At the r²SCAN level, CuAu5Ag2In6Sn2 (Fmm2) shows a mean bond length at the Cu site for 9-fold coordination of 2.858 Å.
At the r²SCAN level, orthorhombic Cu3Au3Ag2In6Sn2 (Fmm2) shows a mean bond length at the Cu site for 9-fold coordination of 2.839 Å.
According to r²SCAN, orthorhombic Cu5AuAg2In6Sn2 (Fmm2) has a mean bond length at the Cu site for 9-fold coordination of 2.802 Å.